Simulation summary

loss of H from Si<sub>3</sub>H<sub>8</sub>* giving SiH<sub>3</sub>SiHSiH<sub>3</sub>* + H* on Si-terminated MnP-type RhSi(011), axes b < a < c, pre-dosed with 12.6 Si per nm², simulation cell of 1.58 nm² in the surface plane by r²SCAN+rVV10//rev-vdW-DF2 (remark: the same calculation in rev-vdW-DF2 missed its lab check on clean surfaces' barriers; the search may have missed a lower arrangement of the layer) → activation barrier from the adsorbed reactant 0.18 eV, reverse activation barrier from the separately adsorbed products 1.23 eV, energy of the transition state relative to the gas-phase reactant -0.38 eV
SiH<sub>3</sub>N(CH<sub>3</sub>)<sub>2</sub>* → N(CH<sub>3</sub>)<sub>2</sub>* + SiH<sub>3</sub>* on Nb-precovered, Si-terminated NbSi<sub>2</sub>(10-12) (16.9 Nb/nm²), simulation cell of 1.53 nm² in the surface plane by RPBE//rev-vdW-DF2 (remark: the surface itself rearranges; the layer rearranges into a lower form than its reference; an adsorbed state may be short-lived; it may split as it lands; counts from the reactant's rearranged layer; the layer is metastable; only an estimate, as no saddle converged) → activation barrier from the adsorbed reactant 0.51 eV
reaction MoO2(acac)2* → MoO2(CH3C(O)CHC(CH2)O)(acac)* + H* on Mo(321) precovered with 7.8 O per nm², 1.67 nm² cell, acac: acetylacetonate by RPBE//rev-vdW-DF2 → activation barrier from the adsorbed reactant 1.50 eV, energy of the transition state relative to the gas-phase reactant 0.67 eV
the reaction AlH2(Me-amd)* → AlH(Me-amd)* + H* on Al/Ru-terminated RuAl(110), Me-amd: N,N'-dimethylacetamidinate by optB88-vdW//rev-vdW-DF2 (remark: the same calculation in rev-vdW-DF2 missed its lab check; the top lies below the separated reactants or products) → activation barrier from the adsorbed reactant 0.07 eV, energy of the transition state relative to the gas-phase reactant -3.75 eV
fluorine transfer from adsorbed HfF<sub>4</sub> to the Si-terminated HfSi(210) surface (b < c < a setting) to form adsorbed HfF<sub>3</sub> by rev-vdW-DF2 (remark: this method missed its lab check) → activation barrier from the adsorbed reactant 0.82 eV, energy of the transition state relative to the gas-phase reactant -1.45 eV
SiCl<sub>3</sub>–Cl bond-breaking step SiCl<sub>4</sub>* → SiCl<sub>3</sub>* + Cl* on Si-terminated CoSi<sub>2</sub>(111) with 3.4 acac nm⁻² preadsorbed, 1.49 nm² cell, acac: acetylacetonate by r²SCAN+rVV10//rev-vdW-DF2 (remark: the same calculation in rev-vdW-DF2 missed its lab check on clean surfaces' barriers; the surface itself rearranges; the layer rearranges into a lower form than its reference; the layer has a lower arrangement that the search missed; the barrier may be too high, as the path starts above the reactants' lowest state; counts from the reactant's rearranged layer; the top may be too high, as its layer is in a higher form than the reactant's; the barrier may be too low, as DFT didn't follow the whole path) → activation barrier from the adsorbed reactant 2.32 eV
reaction IrCl(CO)3* → IrCl(CO)2* + CO* on Si-terminated IrSi(011) (axes b < a < c) precovered with 19.1 Ir per nm², simulation cell of 1.57 nm² in the surface plane by RPBE//rev-vdW-DF2 (remark: an adsorbed state may be short-lived; it may split as it lands) → activation barrier from the adsorbed reactant 0.04 eV
the reaction SiBr2N(CH3)2* → SiBrN(CH3)2* + Br* on Si-terminated Mo5Si3(110) by r²SCAN+rVV10//rev-vdW-DF2 (remark: the same calculation in rev-vdW-DF2 missed its lab check) → activation barrier from the adsorbed reactant 0.31 eV
reaction Rh(C2H4)2(Cp)* → Rh(C2H4)2* + (Cp)* on Rh(111) precovered with 5.1 H per nm², simulation cell of 1.57 nm² in the surface plane by RPBE//rev-vdW-DF2 (remark: the path may rise further; only an estimate, as no saddle converged; the reactant is unbound in this method, so this means little) → activation barrier from the adsorbed reactant 0.97 eV
the reaction SiCl4* → SiCl3* + Cl* on Ni/Si-terminated NiSi(111) precovered with 1.9 (Cp) per nm², 1.54 nm² cell by RPBE//rev-vdW-DF2 (remark: the saddle is mainly another motion than the bond's breaking; the reactant is unbound in this method, so this means little) → activation barrier from the adsorbed reactant 0.84 eV
reaction Ru(cod)(CO)3* → Ru(cyclo[CCH2CH2CHCHCH2CH2CH])(CO)3* + H* on Ru(0001) precovered with 7.5 NH per nm², 1.59 nm² cell, cod: 1,5-cyclooctadiene by RPBE//rev-vdW-DF2 (remark: it may split as it lands; the layer has a lower arrangement that the search missed; the barrier may be too high, as the path starts above the reactants' lowest state; the saddle has no imaginary mode on a rigid slab; the reactant is unbound in this method, so this means little) → activation barrier from the adsorbed reactant 1.32 eV
reaction HfH(cyclo[CCHCHCHCH])Cl* → HfH(cyclo[CCHCHCHCH])* + Cl* on Hf/N-terminated HfN(100) by r²SCAN+rVV10//rev-vdW-DF2 (remark: the same calculation in rev-vdW-DF2 missed its lab check) → activation barrier from the adsorbed reactant 0.99 eV